DFT results

* baddeleyite-type HfO2, P_O defect, charge -1, on the O site with 3 Hf at 2.04 to 2.14 Å: DFT-r2SCAN (remark: such values missed their lab check) initial-state ΔBE(O 1s) vs. defect-free crystal (single atom at r = 3.1 Å from defect center) -0.19 eV, initial-state O 1s core-level binding-energy shift relative to the perfect crystal, averaged over 2 atoms 3.2 Å from the defect center -0.10 eV, initial-state ΔBE(O 1s) vs. defect-free crystal (single atom at r = 4.7 Å from defect center) -0.31 eV
* α-quartz O2Si in P3221, (P_Si–Vac_Si) defect complex, charge -3: DFT-r2SCAN (remark: such values missed their lab check; an unsure alignment) initial-state ΔBE(O 1s) vs. defect-free crystal (single atom at r = 5.4 Å from defect center) -0.89 eV, initial-state ΔBE(O 1s) vs. defect-free crystal (single atom at r = 6.0 Å from defect center) -3.11 eV